compound	symmetry	system	theory	remark	Voronoi spin population of the atom [electrons]
ferroelectric orthorhombic HfO₂	-	(Al_Hf–Y_Hf) defect complex, charge -1, spin 1/2, about C1 symmetry, nucleus: Hf with 7 O at 2.02 to 2.29 Å, 2.29 Å from the atom with the most spin	r²SCAN on HSE06 geometries	this charge is never the stable one; the electron may be partly the host's own	-0.007
4H-SiC	P63mc	Mg on Si's site next to interstitial C, 4H polytype, charge -1, spin 1/2, on the quasi-cubic site of Si, about Cs symmetry, nucleus: C with 4 Si at 1.88 to 1.91 Å, 2.7 Å from the atom with the most spin, mean of 2 alike	r²SCAN on HSE06 geometries	-	0.050